Computed values

When cubic TiCoSb(110)/cubic Ge(110), coincidence cell 3 is calculated with r2SCAN+rVV10, the W_sep is 2.48 J/m^2, the minimum interfacial distance is 2.35 Å and the dipole-induced potential shift at the interface is -0.362 eV.